Q: What does DFT (r2SCAN) give for a V_Ta^× center in Ta2N (tantalum heminitride) [P-31m] (chemical potentials bounded by the elemental phases or spontaneous vacancy formation, competing compounds not considered) (remark: not checked against measurements)?
A: The formation energy under Ta-rich conditions is 2.55 eV and the formation energy under N-rich conditions is 1.00 eV.

Q: What does RPBE//rev-vdW-DF2 give for CH2N(C)CHC* on the Ni-terminated δ-Ni2Si(100) surface (axes b < a < c) (remark: the same calculation in rev-vdW-DF2 missed its lab check)?
A: The reaction energy to form it from the gases CH4, NH3 and H2 is 8.70 eV.

Task: estimate the ωB97M-V//ωB97X-D3(BJ) result for the gas-phase abstraction Ru(C2H5)Cp(CO)2 + CH3 → Ru(C2H4)Cp(CO)2 + CH4 (remark: this method missed its lab check on activation energies).
Answer: ΔH‡ (298 K, doublet path, vs. separated reactants) 42.8 kJ mol⁻¹

Q: What does optB88-vdW//r²SCAN+rVV10 give for the reaction GeH4 → GeH3* + H* (opening one of the surface's Si-O bonds) on dried a-SiO2 substrate with strained Si exposed at the surface and free OH at 1.4 groups/nm² (1.45 nm² supercell) (remark: r2SCAN+rVV10 missed its lab check on barriers; one patch of a glass that a learned potential made; the slab has a lower form)?
A: The activation barrier from the adsorbed state is 0.58 eV and the transition-state level, with the zero of energy at the separated reactants is 0.16 eV.

Q: What does r²SCAN+rVV10 give for tetragonal (P42/nmc) Hf0.5Zr0.5O2 with Si on 9.38% of the cation sites (stress-free, one quasi-random Zr15Hf14Si3O64 cell) (remark: the tetragonal cell is distorted, and is tetragonal only on average)?
A: The density (ρ) is 7.799 g/cm^3.

Task: estimate the RPBE//rev-vdW-DF2 result for CH3CH2CH3* → CH3CH2CH2* + H* on the Si-terminated NiSi2(111) surface (remark: not checked against measurements).
Answer: energy of reaction with all species adsorbed separately -0.21 eV

Task: estimate the LAK result for F-substituted O site in an a-SiO2 stack with TiN(001) electrodes on both sides and 1.7 more O per square nanometre (2.0 Å from the outermost atomic plane of the electrode at interface 1, coordinated by 2 Si and 1 Ti, 8.6×10¹³ cm⁻²) (remark: one site in one model; not checked against measurements).
Answer: defect formation energy at the electrode Fermi level, referenced to F2 and O2 molecules 0.46 eV

Q: What does r²SCAN-D4//ωB97X-D3(BJ) give for the vapor-phase conversion of PtF6 and AlCl3 into PtClF5 and AlCl2F by exchange of ligands (remark: not checked against measurements; strong spin-orbit coupling is left out)?
A: The Δ_rH(298 K) is -95.6 kJ mol⁻¹.

Q: What does DFT (r2SCAN) give for the Σ5 (670)/(9-20)[001] asymmetric tilt grain boundary in fcc Al (remark: not checked against measurements)?
A: The interfacial work of separation is 1.64 J/m².

Task: estimate the r²SCAN+rVV10 result for Ni single atom on pristine 1H-phase WSe2 monolayer, free-standing (remark: this method missed its lab check).
Answer: adsorption energy at the most stable site, relative to the isolated atom (positive = bound) 2.60 eV, penetration transition-state energy vs. free atom -1.16 eV, energy change on moving one Ni atom from the bulk to its most stable site 2.25 eV and transition-state energy of through-layer migration, bulk nickel as reference 3.68 eV

Task: estimate the r²SCAN with HSE06 band edges result for Ag on Zn's site in ZnInGaO4 [R3m] (in the growth that favours it most, with chemical potentials relative to the elements of 0 eV for Ag and -2.18 eV for Zn) (remark: not checked against measurements).
Answer: defect formation energy at the valence band maximum (q = +1) 0.52 eV, defect formation energy at the valence band maximum (q = 0) 1.84 eV, defect formation energy at the valence band maximum (q = -1) 4.22 eV and defect formation energy at mid-gap 1.84 eV

Q: What does a collision-limit estimate on r²SCAN-D4//PBE0-D3(BJ) give for the gas-phase reaction AlMe2(NHiPr) → AlMe2 + NHiPr (remark: not checked against measurements)?
A: The upper-limit estimate of log10(k_∞ / s⁻¹) at T = 200 °C is -24.8, the upper-limit estimate of log10(k_∞ / s⁻¹) at T = 300 °C is -17.0 and the upper-limit estimate of log10(k_∞ / s⁻¹) at T = 400 °C is -11.5.